The reaction O-H* + (O)2SiH(NMe2)* → (O)3SiH* + HNMe2 (later ligand exchange; following O-H* + SiH(NMe2)3 → O-SiH(NMe2)2* + HNMe2 and then O-H* + O-SiH(NMe2)2* → (O)2SiH(NMe2)* + HNMe2; the grafted Si is bonded to two O of the surface) on hydroxylated α-Al2O3(0001), with 15.3 bridging OH per nm² (1.37 nm² cell) was studied in RPBE//r2SCAN+rVV10 (remark: not checked against measurements; the by-product is still bonded), where its reaction energy (to the adsorbed products, before desorption) equals -0.06 eV and its desorption energy of the gaseous product equals -0.30 eV.
The reaction Si-O + HBr → Si-Br + H-O of one molecule with one Si-O bond in ordinary-density a-SiO2 constructed with a bond-switching algorithm (at a typical Si–O–Si linkage of 147°, breaking bond 1.6 Å, target Si bonded to 4 O, leaving O to 2 Si) was studied in r2SCAN on r2SCAN+rVV10 geometries (remark: the same calculation in r2SCAN+rVV10 missed its lab check on reaction energies; the glass is a bond-switching model; the attacked bond doesn't fully break), where its reaction energy (from the free gas and the empty glass, negative if favourable) equals 1.86 eV.
Within RPBE//rev-vdW-DF2, the reaction AlH3Cl* + Cu* → AlH2Cl* + CuH* on Al/Cu-terminated θ-CuAl2(101) (remark: this method puts whole depositions too far uphill) is found to have a reaction energy (each species adsorbed separately) of -0.31 eV.
Within rev-vdW-DF2, the surface reaction MoO(OH)Cl2_ads + H_ads → MoOCl2_ads + H2O_ads on Si-terminated Mo5Si3(110) (remark: this method puts whole depositions too far uphill; a bond is so stretched that an adsorbate may be little more than its pieces) is found to have a reaction energy (each species adsorbed separately) of 0.95 eV.